Calculated properties

Formula & Case & Theory & Remark & Result \\
\hline
Si dangling bond (backed by two Si and one Ge) with added OH near the interface of HfO2/SiO2 on Si0.5Ge0.5(001) strained to Si & 0.6 Å into Si0.5Ge0.5 from interface 1 (top (001) face of Si0.5Ge0.5, in contact with SiO2) & r²SCAN & one site in one model; the site was built around H, so may be tight; a lower structure may be missing; its depth differs with its charge; not checked against measurements & ΔE_pass vs. O2 and H2 molecules, Fermi level at the Si0.5Ge0.5 midgap (exothermic < 0) -4.15 eV; passivation energy ΔE_pass with H2O as precursor and 1/2 H2 as by-product (negative = exothermic), E_F at midgap of Si0.5Ge0.5 -1.67 eV \\
Ge dangling bond backed by Ge_2O, with added OH, in the interface region of Al2O3 on a Ge(001) substrate & d = 0.2 Å into Ge, interface 2: lower Ge(001)/Al2O3 & HSE & one site in one model; the site was built around H, so may be tight; a lower structure may be missing; the passivant also bonds to other atoms; not checked against measurements & passivation ΔE referenced to molecular O2 and H2, midgap Fermi level of Ge, negative if exothermic -2.76 eV; energy of passivation by H2O with elimination of 1/2 H2 (E_F midway between the Ge VBM and CBM, negative if exothermic) -0.15 eV \\